Computed values

Lu2BiSbO6 (R3), -1% biaxial strain in the (0001) plane by DFT-r2SCAN => static dielectric constant 10.2
tetragonal Ag2GeMgS4 (No. 121) by DFT-PBEsol (remark: doubtful) => static dielectric constant 9.4
monoclinic MgO3Sn (No. 11) by DFT-r2SCAN => static dielectric constant 7.7 [measured: MgO3Sn (phase not stated): static permittivity = 33 (ceramic, 293 K, at 1 MHz)]
hexagonal Al5C3N (No. 186), uniaxial strain ∥ [11-20]: -1% by DFT-PBEsol => static dielectric constant 15.2
rhombohedral CaLi2Na2P2 (No. 166), uniaxial strain ∥ [1-100]: -1.6% by DFT-r2SCAN => static dielectric constant 13.8
orthorhombic ordered Mg0.5Hg0.25Zn0.25Te (No. 25) by N12 (remark: doubtful) => static dielectric constant 11.9
monoclinic Ag2AuRbS2 (No. 12), under biaxial strain of -0.8% in the (010) plane by DFT-r2SCAN => static dielectric constant 7.8
rhombohedral LaLiSTe (No. 166) by DFT-PBEsol => static dielectric constant 13.3
HfZrO4 (Pmn21), -3% uniaxial strain along [100] by DFT-r2SCAN => static dielectric constant 25.9 [measured: Hf0.5Zr0.5O2 (alloy, mixed orthorhombic/tetragonal): static permittivity = 61 (298 K, 10 nm ALD film, oxygen-deficient (0.1 s ozone dose), 1 kHz, zero bias, small-signal capacitance)]
rhombohedral BrClIRb (No. 160) by r2SCAN+D3(BJ)-ATM => static dielectric constant 9.8
orthorhombic ordered BaYAgS2Te0.5Se0.5 (No. 38) by DFT-r2SCAN => static dielectric constant 17.3
monoclinic ordered Cs0.5Rb0.5H2N (No. 6), under biaxial strain of +3% in the (001) plane by DFT-PBEsol => static dielectric constant 17.6